DFT results

Crystal	Space group	Case	Method	Remark	Result
BaGe7P12	R-3, #148	-	HSE06 with spin–orbit coupling	-	electrical conductivity per relaxation time σ/τ of the undoped material at 900 K 0.00076 ×10¹⁸ per Ω m s
Ce(SO4)2·4H2O	Fddd	-	r²SCAN+rVV10	-	phonon free energy Fph(50 K) 163 meV per atom; phonon free energy Fph(100 K) 162 meV per atom; phonon free energy Fph(200 K) 154 meV per atom; phonon free energy Fph(298 K) 142 meV per atom; phonon free energy Fph(600 K) 78 meV per atom; phonon free energy Fph(1000 K) -52 meV per atom
IrPTe	P213, #198	n-type conduction	r²SCAN with spin–orbit coupling	The undoped crystal's own electrons and holes change the coefficient by 10 μV/K or more up to 10¹⁸ per cm³ at 900 K, and the second set's often at heavier doping and lower temperature too. Those values hang on the gap, and on giving electrons and holes the same relaxation time. r2SCAN usually makes a gap too narrow. HSE06 gives these bands a gap of 1.45 eV	Seebeck coefficient at 600 K and a carrier concentration of 1e+18 cm⁻³ -536 μV K⁻¹; Seebeck coefficient at 600 K and a carrier concentration of 1e+19 cm⁻³ -340 μV K⁻¹; Seebeck coefficient at 600 K and a carrier concentration of 1e+20 cm⁻³ -160 μV K⁻¹; Seebeck coefficient at 600 K and a carrier concentration of 1e+21 cm⁻³ -63 μV K⁻¹
trigonal F6GeK2	-	-	r²SCAN	-	mean on-site force constant Φii of K 37 N/m; mean on-site force constant Φii of Ge 614 N/m; mean on-site force constant Φii of F 147 N/m